Calculations on Mg13Se7S6 [P63] with r²SCAN yield a heat of formation of -1.55 eV/atom.
With r²SCAN, we obtain for Ta3TiCu3O11 [C2221] a heat of formation of -2.43 eV/atom.
With r²SCAN, we obtain for Mg5ZrAg4In2 [P4/mmm] a heat of formation of -0.23 eV/atom.
With r²SCAN, we obtain for Mn2NaTe3 [C2/m] a heat of formation of -0.65 eV/atom.
With r2SCAN+rVV10, we obtain for HfTl3S2 [R3m] a heat of formation of -0.87 eV/atom.
Calculations on Cu4Se3 [R-3m] with optB86b-vdW yield a heat of formation of -0.06 eV/atom.
With r²SCAN, we obtain for TlMgBO3 [P213] a heat of formation of -2.27 eV/atom.
With HSE, we obtain for Nb3TiHf2O9N3 [P21] a heat of formation of -2.59 eV/atom.
Calculations on GeSi2As [P-3m1] with r2SCAN+D4 yield a heat of formation of -0.01 eV/atom.
Calculations on GeSiH3 [C2/m] with r2SCAN+rVV10 yield a heat of formation of 0.06 eV/atom.
Calculations on Al4Ga2Ru9Fe2Ta [P-1] with r²SCAN yield a heat of formation of -0.52 eV/atom.
Calculations on Ir2PtSrO6 [Cmmm] with r²SCAN yield a heat of formation of -1.30 eV/atom.
With r2SCAN+rVV10, we obtain for MgSb2Se2S2 [P63mc] a heat of formation of -0.65 eV/atom.
With r2SCAN+rVV10, we obtain for osarsite (OsAsS) [P21/c] a heat of formation of -0.41 eV/atom.
Calculations on TaHfLaO6 [Pna21] with r²SCAN yield a heat of formation of -3.62 eV/atom.
Calculations on Mg20Ag3Lu6Li3S32 [R32] with r²SCAN yield a heat of formation of -1.71 eV/atom.
Calculations on NbScTe3 [R3m] with GGA-PBEsol yield a heat of formation of -0.69 eV/atom.
Calculations on CuSnNb3S6 [P63] with r²SCAN yield a heat of formation of -0.99 eV/atom.
Calculations on Pb2Se11 [P21212] with r2SCAN+rVV10 yield a heat of formation of -0.18 eV/atom.
With GGA-PBEsol, we obtain for WC-type molybdenum mononitride a heat of formation of -0.50 eV/atom. Experimentally, MoN (phase not stated) has a formation enthalpy of -0.363 eV/atom.
With r²SCAN, we obtain for RuMgScH6 [F-43m] a heat of formation of -0.43 eV/atom.
With HSE, we obtain for K3Mn2O8 [R3m] a heat of formation of -1.26 eV/atom.
Calculations on RuRe3Y2 [P63/mmc] with r²SCAN yield a heat of formation of -0.26 eV/atom.
With r2SCAN+U, we obtain for Ni4CaO8 [P21/m] a heat of formation of -1.24 eV/atom.
With HSE, we obtain for CsNaLi2Lu2O5 [Cmcm] a heat of formation of -2.46 eV/atom.
With r²SCAN, we obtain for GaPON2 [Cc] a heat of formation of -1.12 eV/atom.
Calculations on MnReV2 [P4/mmm] with r²SCAN yield a heat of formation of -0.31 eV/atom.
Calculations on In9Er7O24 [R-3] with r²SCAN yield a heat of formation of -2.75 eV/atom.
Calculations on Sn6FeMn2Zn3N12 [I-4] with r²SCAN yield a heat of formation of -0.07 eV/atom.
Calculations on rock-salt SnSe [Fm-3m] with r2SCAN+rVV10 yield a heat of formation of -0.44 eV/atom. In experiments on SnSe (Pnma), the formation enthalpy is -92 kJ/mol (298 K).
Calculations on Sn4ZnCu3Lu4 [P3m1] with r²SCAN yield a heat of formation of -0.57 eV/atom.
Calculations on Bi3Ca2Ba [Pmmm] with rev-vdW-DF2 yield a heat of formation of -0.83 eV/atom.